Cd1 O6 Sr2 U1 (space group No. 225) / MACE-MPA-0 (machine-learned potential) / E_form -2.77 eV per atom
Nb1 Si2 Zr1 (space group No. 187), at a pressure of 5 GPa / DFT (PBEsol) / density of electronic states g(E) within roughly 0.2 eV on either side of the Fermi level 0.472 states/eV per atom / mean Fermi velocity ⟨vF⟩ 5.462 10⁵ m/s
TaN (tantalum mononitride) (space group No. 194), at a pressure of 1.5 GPa / r2SCAN meta-GGA / density of electronic states g(E) within roughly 0.2 eV on either side of the Fermi level 0.246 states/eV per atom / mean Fermi velocity ⟨vF⟩ 4.952 10⁵ m/s
cubic perovskite BaMoO₃ / HSE12 / computed energy band gap 0.00 eV
Ga1 In5 P3 Sb3 (space group No. 25), lattice parameters set to In₅GaAs₃Sb₃ values / DFT (PBEsol) / power reflection coefficient at 589 nm 40.14 % / refractive index at a wavelength of 589 nm 3.860 / refractive index at a wavelength of 193 nm 0.842 / imaginary refractive index (193 nm) 2.062
Al1 Co1 Ni2 (space group No. 123) / DFT (PBEsol) / orbital moment m_orb of the most strongly magnetic element 0.087 μB
Fe1 Mn1 Ni3 (space group No. 63) / MEAM (force field) (remark: doubtful: it relaxed to a cell whose proportions differ from the given one's by over 8%) / cell volume per atom 11.5 Å³/atom
CaWO₄ (calcium tungsten oxide) (space group No. 166) / HSE06 hybrid DFT / computed lowest direct bandgap 3.794 eV